Computed values

[r²SCAN] L12 CoNi₃ (111) surface: r2SCAN-calculated fluorine adsorption energy ΔE_F = -0.592 eV
[r²SCAN] Fe3Al (Fm-3m), (110) surface: r2SCAN-calculated fluorine adsorption energy ΔE_F = -1.277 eV
[r²SCAN] NaCaTa₂O₆ (130) surface (Cmmm, No. 65): r2SCAN-calculated fluorine adsorption energy ΔE_F = -3.255 eV
[r²SCAN] Ti3Re2Au (P4/mmm), (001) surface: r2SCAN-calculated fluorine adsorption energy ΔE_F = -2.383 eV